Calculated properties

formula  symmetry  case  theory  thermoelectric power (TEP) at 900 K with doping of 1e+18 per cubic centimetre [uV/K]  thermoelectric power (TEP) at 900 K with doping of 1e+19 per cubic centimetre [uV/K]  thermoelectric power (TEP) at 900 K with doping of 1e+20 per cubic centimetre [uV/K]  thermoelectric power (TEP) at 900 K with doping of 1e+21 per cubic centimetre [uV/K]
cubic PbTiO3  Pm-3m  holes  r2SCAN with spin–orbit coupling  660  462  270  124